Simulation summary

We ran ωB97M-V//ωB97X-D3(BJ) on the gas-phase electron-impact dissociative ionization CoOF₂ + e⁻ → F⁺ + CoOF + 2e⁻ (remark: not checked against measurements) and found that its thermodynamic threshold (T = 0 K) is 19.97 eV. When gaseous SeMe(SH) (name: methyl(sulfanyl)selenium) is calculated with binary-encounter-Bethe (BEB) theory on Hartree-Fock orbitals with an ωB97M-V threshold (remark: not checked against measurements), the σ_ion (total, electron impact, 10 eV) is 0.284 Å², the σ_ion (total, electron impact, 12 eV) is 1.10 Å², the σ_ion (total, electron impact, 15 eV) is 2.64 Å², the σ_ion (total, electron impact, 20 eV) is 5.30 Å², the σ_ion (total, electron impact, 30 eV) is 8.67 Å² and the σ_ion (total, electron impact, 50 eV) is 11.0 Å². When a Se_N center in beta-trisilicon tetranitride (+1 charged defects on the threefold-axis N site (2c), 1×10^20 per cm³, phonon scattering by free carriers not included, mean over crystal directions) is calculated with PBEsol (partly with r2SCAN force constants) + T-matrix and Boltzmann transport (remark: the same calculation in r2SCAN missed its lab check on dopants that give free carriers; the defect's scattering is probably a little low; this method makes the pure crystal's conductivity far too high), the lattice thermal conductivity κ_L at room temperature for a boundary mean free path of 20 nm is 17.3 W/(m·K), the lattice thermal conductivity κ_L at room temperature for a boundary mean free path of 100 nm is 32.6 W/(m·K) and the lattice thermal conductivity κ_L at room temperature for a boundary mean free path of 1000 nm is 50.9 W/(m·K). We ran r²SCAN on an O vacancy with added 2 Cl near the interface of amorphous SiO₂ on amorphous InGaZnO₄ (model 2) (d_int = 0.5 Å (in a-InGaZnO₄, from interface #1)) (remark: one site in one model; includes a wider rearrangement of the stack; not checked against measurements) and found that its energy required to remove 2 Cl as free atoms, with the charge staying at 0 is 7.33 eV. When an F atom (in F5Mo; bonded to Mo, and to Rh of the surface; F-Mo 1.94 Å, F-surface Rh 2.27 Å; one of 2 alike) of the adsorbed product of the step MoF6 → MoF5* + F* on adsorbate-free Rh (111) facet (surface coverage 1.01 nm⁻²) is calculated with PBEsol ΔSCF on r2SCAN+rVV10 geometries (remark: not checked against measurements; the product may have lower forms), the F 1s binding energy plus the adsorbate-free surface's work function minus the 1s binding energy of F bonded to Mo in gaseous MoF₆ is -3.96 eV. We ran r2SCAN + T-matrix and Boltzmann transport on a Zn_C center in 4H-carborundum (space group P6₃mc) (4H phase, C h-site, charge q = 0, 2 unpaired spins, isotropic average) (remark: this method missed its lab check; leaves out scattering by the defect's spin or reorientation; may not be converged in the phonon mesh) and found that its lattice thermal conductivity at room temperature for a defect concentration of 1 × 10¹⁷ cm⁻³ is 423 W/(m·K), its κ_ph (T = 300 K, n_def = 1 × 10¹⁸ cm⁻³) is 385 W/(m·K), its phonon contribution to the thermal conductivity at room temperature with 1 × 10¹⁹ defects per cm³ is 272 W/(m·K) and its 300 K lattice thermal conductivity at a defect density of 1E20 cm-3 is 128 W/(m·K). When the (533) surface of Mo (molybdenum) (space group Im3̄m) (unreconstructed (211) vicinal) is calculated with r2SCAN+rVV10 on rescaled PBEsol geometries (remark: not checked against measurements), the surface energy γ is 3.57 J/m². In experiments on Mo (Im-3m), the mean surface energy is 1.96 J/m² (solid at melting point). We ran DD-RSH-CAM on a Zr_Mo center in 2H-molybdenum(IV) selenide (remark: less sure for a partly filled d or f shell) and found that its (1−/2−) double acceptor level above the valence band is 0.68 eV and its (1−/2−) double acceptor level below the conduction band is 0.70 eV. We ran B2GP-PLYP-D3(BJ)//ωB97X-D3(BJ) on gaseous Y(OH)2 (name: dihydroxoyttrium) (remark: not checked against measurements) and found that its vertical ionisation energy (VIE) is 5.74 eV, its ionization energy (adiabatic) is 5.69 eV, its EA (vertical) is 0.67 eV, its adiabatic electron affinity is 0.73 eV and its anion vertical detachment energy is 0.73 eV. We ran optB88-vdW//rev-vdW-DF2 on Ir(EtCp)(CO) adsorbed on Ir(111) (remark: the same calculation in rev-vdW-DF2 missed its lab check) and found that its formation energy relative to Ir(s), CH₄(g), H₂O(g) and H₂(g) is 6.51 eV. When an O atom (bonded to 3 In; to 3 In and 1 Zn without the defect; 2.57 Å from the defect) at an O vacancy (charge +2; the missing O was bonded to 1 In, 1 Ga and 2 Zn; nearest metals Zn at 2.1 Å, In at 2.5 Å, Ga at 2.6 Å, Zn at 2.7 Å and Zn at 3.5 Å) in amorphous InGaZnO_x (In/Ga/Zn molar ratio 4/2/3) is calculated with LAK on r2SCAN geometries (remark: such values missed their lab check; a learned potential made the glass; includes a lasting rearrangement of the glass), the ¹⁷O quadrupole coupling C_Q (eQV_zz/h) is 4.23 MHz. We ran PBE0-D3(BJ)//ωB97X-D3(BJ) on the reaction PFBr(g) + e⁻ → PBr⁺(g) + F(g) + 2e⁻ (remark: not checked against measurements) and found that its thermodynamic threshold (T = 0 K) is 13.75 eV. When ZnMe2 adsorbed on hydroxylated α-Al2O3(0001), with 15.3 bridging OH per nm² (coverage 0.73 per nm², intact) is calculated with r2SCAN+rVV10, the shortest bond from adsorbate Zn to surface O is 2.17 angstrom and the largest change in Zn-C bond length on adsorption is 0.065 angstrom. When the (C_Si + C_O) complex in low quartz (silicon(IV) oxide) (charge 0, C1 symmetry, local vibrational mode: the highest of 3, shared by the defect's C and C) is calculated with HSE06 at r2SCAN's lattice (remark: its lab check passed, but had no case like this), the harmonic vibrational frequency is 1672 cm⁻¹. When the gas-phase dissociative electron attachment e⁻ + GaMe2F → GaMeF⁻ + CH3 is calculated with ωB97M-V//ωB97X-D3(BJ) (remark: not checked against measurements), the thermodynamic threshold (T = 0 K) is 1.55 eV. We ran r2SCAN+rVV10 on rock salt Al0.67Sc0.33N with P on 8.33% of the anion sites (stress-free, one quasi-random Al32Sc16P4N44 cell) and found that its mean atomic charge of Al from Bader analysis is 2.50 e, its mean atomic charge of Sc from Bader analysis is 1.88 e, its mean atomic charge of P from Bader analysis is -2.15 e and its mean atomic charge of N from Bader analysis is -2.31 e. We ran ωB97M-V without VV10//ωB97X-D3(BJ) on gaseous SiH2ClI (name: chloroiodosilane) and found that its dipole moment is 1.01 D. When CH₂C(O)CHNCH₂O* → CH₂C(O)CHNCHO* + H* on Cu(111) is calculated with optB88-vdW//rev-vdW-DF2 (remark: not checked against measurements), the reaction energy at infinite separation of the adsorbed species is 0.09 eV. When CuBaN (space group C2/c) (relaxed using the r2SCAN functional, b the shortest axis and a the longest) is calculated with r2SCAN + Boltzmann transport with a constant mean free path (remark: not checked against measurements; its Fermi surface is small, so slight doping could change this greatly; it has a gap, or nearly one, in some functional, so may be no metal), the orbital contribution to the transverse MR ratio (3-axis avg., B·λ = 100 T·nm) is 5.4 %, the orbital contribution to the transverse MR ratio (3-axis avg., B·λ = 1000 T·nm) is 210 %, the orbital Δρ/ρ (B ∥ I, three-axis average, Bℓ = 100 T nm) is 1.6 % and the orbital Δρ/ρ (B ∥ I, three-axis average, Bℓ = 1000 T nm) is 11 %. We ran r2SCAN-D4//ωB97X-D3(BJ) on the gas-phase electron-impact dissociative ionization WO₂(OH)₂ + e⁻ → O⁺ + WO(OH)₂ + 2e⁻ (remark: not checked against measurements) and found that its thermodynamic threshold (T = 0 K) is 21.07 eV. We ran PBE0-D3(BJ)//ωB97X-D3(BJ) on gaseous cyclohexanone and found that its vertical ionisation energy (VIE) is 9.01 eV and its ionization energy (adiabatic) is 8.82 eV. When an O atom (bonded to H and O; donating an H bond to N) of intact adsorbed H2O2 on clean TiN(100) (surface coverage 0.86 nm⁻²) is calculated with r2SCAN ΔSCF on r2SCAN+rVV10 geometries (remark: not checked against measurements; at best metastable, as a reacted form is lower), the O 1s binding energy shift vs. O bound to H and O in gaseous H₂O₂, after adding the work function of the adsorbate-free surface is -5.91 eV, the initial-state part of the O 1s shift (relative to O bonded to H and O in gaseous H2O2, after adding the adsorbate-free surface's work function) is -0.32 eV and the final-state (screening) part of the O 1s shift (relative to O bonded to H and O in gaseous H2O2, after adding the adsorbate-free surface's work function) is -5.59 eV. When Si vacancy in HfSi (space group Pnma) is calculated with PBEsol + dilute-defect thermodynamics (remark: the same calculation in r2SCAN missed its lab check on diffusion in compounds), the apparent activation energy of defect formation at 300 °C in the perfectly stoichiometric compound is 2.34 eV, the effective formation energy at 300 °C with 0.2 at.% excess Hf is 0.00 eV and the effective formation energy at 300 °C with 0.2 at.% excess Si is 3.85 eV. When a two-atom system of uncharged H and In in free space (lowest-energy state found, classical scattering from the repulsive branch, as a function of c.m. collision energy) is calculated with scalar-relativistic LDA (remark: not checked against measurements), the σ_MT(E = 100 eV) is 1.11 Å², the σ_MT(E = 300 eV) is 0.531 Å², the σ_MT(E = 1000 eV) is 0.196 Å² and the σ_MT(E = 3000 eV) is 0.0627 Å². We ran PBEsol (partly with r2SCAN force constants) + T-matrix and Boltzmann transport on a Moᵢ center in zinc-blende gallium monoarsenide (charge-neutral) (remark: the same calculation in r2SCAN missed its lab check; from a small supercell, whose images affect the defect strongly; the force constants are rough) and found that its threshold defect concentration (10% decrease in lattice thermal conductivity κ_lat, 300 K) is 5.1e+18 cm^-3 and its threshold defect concentration (50% decrease in lattice thermal conductivity κ_lat, 300 K) is 1e+20 cm^-3. We ran r2SCAN-D4//ωB97X-D3(BJ) on the gas-phase dissociative electron attachment e⁻ + nBuNH2 → CH3CH2CH2CHNH2⁻ + H (parent molecule: butylamine) (remark: not checked against measurements) and found that its thermodynamic threshold (T = 0 K) is 4.10 eV. We ran rev-vdW-DF2 on the dissociation of adsorbed Al(CH₃O)Cl into adsorbed AlCl and CH₃O on the Al-terminated Al₃Ta(110) surface (remark: this method missed its lab check; the saddle has no imaginary mode on a rigid slab) and found that its activation energy from the adsorbed reactant is 0.77 eV. We ran PBEsol (partly with r2SCAN force constants) + T-matrix and Boltzmann transport on a B_In center in zinc-blende indium monoarsenide (charge q = 0, n_def = 1×10²⁰ cm⁻³) (remark: the same calculation in r2SCAN missed its lab check; the host's gap nearly or wholly closes in this functional) and found that its κ_lat at room temperature with the defects modeled as pure mass disorder is 16.3 W/(m·K) and its κ_lat at room temperature with the defect modeled as a pure force-constant perturbation is 14.5 W/(m·K). When the band of the Si-Cl stretch of Cl bonded to Si (the lower in wavenumber of 2 such; 2 modes per cell) at the reacting site after the step SiH2Cl2(g) → SiH2Cl* + Cl* (at the two atoms of one dimer (bare Si and bare C)) on Si(001)-(2×1):H surface (termination intact outside the sites involved) (2.4 nm² per periodic cell) is calculated with GGA-PBEsol (remark: not checked against measurements; the product may have lower forms; less sure, as it couples to atoms that were held), the per-cell infrared absorption intensity for light polarized normal to the surface is 20 km/mol. When the reaction SiHCl3(g) → SiHCl2* + Cl* (dissociative adsorption) at the two atoms of one dimer (bare Si and bare Si) on otherwise hydrogen-terminated silicon (001)-(2×1) with one antimony atom in the nearest equivalent top site not bonded to the reaction site (Sb not H-terminated, 2.36 nm² slab cell) is calculated with RPBE//r2SCAN+rVV10 (remark: r2SCAN+rVV10 missed its lab check on barriers), the activation barrier from the adsorbed state is 0.29 eV, the apparent barrier referenced to separated reactants is 0.42 eV, the reverse activation energy is 1.94 eV and the overall energy barrier (largest rise from any state to a later one) is 0.42 eV. When CoSi (space group P213) (0.2 at.% excess Si) is calculated with PBEsol + transition-state theory with r2SCAN vibrations (remark: the same calculation in r2SCAN missed its lab check on diffusion in compounds; a lower path may exist), the Arrhenius activation energy of the mass-transport diffusion coefficient of complete formula units (not a tracer coefficient) at 300 °C is 4.29 eV, the log10[D_f.u. (cm² s⁻¹)] for net mass transport of complete formula units, not tracer diffusion, at 100 °C is -55.2, the log10[D_f.u. (cm² s⁻¹)] for net mass transport of complete formula units, not tracer diffusion, at 300 °C is -35.0 and the log10[D_f.u. (cm² s⁻¹)] for net mass transport of complete formula units, not tracer diffusion, at 400 °C is -29.4. We ran r²SCAN on an O vacancy near the interface of amorphous Al2O3 on amorphous SiO2 (1.2 Å into the amorphous Al2O3 from interface 1, total charge +2, reaction: H in the O vacancy + H on a nearby anion → the vacancy + H2) (remark: one path at one site in one model; an end point may not be fully relaxed; more than one step, with one saddle converged; the reactants have a lower arrangement; not checked against measurements) and found that its barrier for the forward reaction is 0.53 eV.